Simulation summary

When a Ga atom (bonded to 4 O; 3.70 Å from the defect) at interstitial H (charge -1; as H on metal; nearest metals Zn at 1.6 Å, Zn at 1.7 Å, In at 3.2 Å, In at 3.2 Å and Ga at 3.3 Å) in amorphous InGaZnO4 is calculated with HSE06 on r2SCAN geometries (remark: such values missed their lab check; a learned potential made the glass; usually not the lowest form at this charge), the C_Q(⁷¹Ga) is 23.9 MHz.